First-principles data

Compound  Symmetry  Case  Theory  Remark  Result  experiment
rhombohedral Li1 Se2 V1  R3m  -  DFT (PBEsol)  -  ΔEf -0.97 eV/atom  -
L12 TiAl3  Pm-3m  under biaxial strain of +0.75% in the (001) plane  DFT (r2SCAN)  -  mean atomic volume 15.6 A^3/atom  -
orthorhombic Pd3 Zn1  Cmmm  at the lattice parameters of Pd3Au  DFT (PBEsol)  -  average nearest-neighbour interatomic distance 2.776 Å; average nearest-neighbor distance at the 12-coordinate Zn site 2.777 Å  -
WO3  Pbcn  at 4 GPa  hybrid DFT (HSE06)  -  calculated band gap Eg 2.93 eV  WO3 (P21/c) at ambient pressure: band gap = 2.8 eV (approximate)
Sc2InGaO6  R3  +1.5% uniaxial strain along [11-20], other dimensions held  DFT (PBEsol)  -  conduction-band effective mass 0.42 m₀  -
coesite (SiO2)  C2/c  uniaxially strained by -2.4% along [001]  MGGAC  doubtful: a label or description may not fit the structure that was computed  calculated band gap Eg 7.05 eV  unstrained SiO2 (quartz, P3121): band gap = 9.0 eV (approximate)
trigonal C8 Mo1 Nb4 Si3  P3m1  under biaxial strain of -1.6% in the (0001) plane  DFT (PBEsol)  -  electronic density of states near the Fermi level (within about 0.4 eV) 0.462 states/eV per atom; E_strain 7.444 meV/atom; mean in-plane stress σ∥ (positive = tensile) -6.074 GPa  -
orthorhombic Al1 Bi1 Te1  Pnma  -  evGW0@PBEsol  -  onset of the high-absorption region (α ≥ 10/μm) 2.188 eV; reflectance at 589 nm 37.73 %; index of refraction at 589 nm 4.154; extinction coefficient κ (λ = 589 nm) 0.344; index of refraction at 193 nm 1.197; extinction coefficient κ (λ = 193 nm) 2.205  -
monoclinic Ni6 Sn1 Sr2  C2/m  uniaxially strained by +0.5% along [100]  hybrid DFT (HSE06)  -  mean atomic volume 16.8 A^3/atom  -
cubic Ir1 Re3  Pm-3m  under biaxial strain of +1% in the (001) plane  DFT (PBEsol)  -  mean atomic volume 14.5 A^3/atom  -
rhombohedral Br6 Ca2 Mn1  R-3  -  PBEsol+U+SOC  -  magnetization M 0.56 Bohr magnetons per atom  -
monoclinic Al1 Ge2 Ir3 Mo2 W1  Pm  -  HISS  -  calculated band gap Eg 0.00 eV  -
orthorhombic In2 O3  Cmc21  -  hybrid DFT (HSE06)  -  calculated band gap Eg 2.71 eV  In2 O3 (cubic, Ia-3): band gap = 2.6 eV (indirect, forbidden)
tetragonal Au2 La3  I4/mmm  -  LDA (VWN)  -  calculated band gap Eg 0.00 eV  -
La2Ir4GeSi3  P-4m2  -  BLYP  doubtful  electronic density of states near the Fermi level (within about 0.2 eV) 0.573 states/eV per atom  -
cubic Al1 Cr4 Pd1 S8  F-43m  collinear uudd ordering  WC  -  largest on-site spin moment 2.506 Bohr magnetons; total energy with respect to the solution started from parallel spins 32.70 meV per Cr atom  -